Calculated properties

cubic Rb2AgGdCl6 [No. 225] by r2SCAN+rVV10 shifted to the HSE06 gap -> refractive index at long wavelengths 1.67, electronic permittivity 2.78, refractive index at 589 nm 1.69, Abbe number 49, onset of direct absorption at 1 per μm 5.48 eV, calculated onset above band gap 0.49 eV
tetragonal ScPdPtZn [No. 119] by r2SCAN -> bulk modulus 156 GPa